Zr4Ru7Ge6 (Im-3m), Sb_Ge defect, 1 in 12 / r2SCAN / mean density of states in a window of roughly ±0.4 eV centred on EF: 0.503 states/eV per atom
HfGeO4 (I41/amd), (110) surface, 11.8 Å film / r2SCAN+D3(BJ)-ATM / ionization potential: 8.1 eV